DFT results

Within transition-state theory on r2SCAN+rVV10, a single Pd adatom at a close-packed step on the Ag(100) surface (remark: this method missed its lab check on barriers) is found to have a hopping rate per path along the step edge, at its foot, at 25 °C of 50000 s⁻¹, a hopping rate per path along the step edge, at its foot, at 100 °C of 1.8e+06 s⁻¹, a hopping rate per path along the step edge, at its foot, at 250 °C of 1.1e+08 s⁻¹ and a hopping rate per path along the step edge, at its foot, at 400 °C of 1.1e+09 s⁻¹.